Simulation summary

With LDA, we obtain for ordered SiS0.5Se1.5 (space group C2/m) (C2/m configuration, 0% heteroatomic pairs) (remark: doubtful: it includes the strain energy of another functional's geometry) an energy per atom referenced to the Cm atomic arrangement of -0.435 meV/atom.
Calculations on La4PtNi2Pd (space group Pmm2) with PET-OMat-S (machine-learned potential) yield a mean atomic volume of 24.4 Å³/atom.
Calculations on Cr3AlN2 (space group P63/mmc) with MS0 yield a magnetic moment of 1.18 μB per atom.
With LDA, we obtain for CaRhAs (space group P213) (at 2 GPa) a mean atomic volume of 20.1 Å³/atom.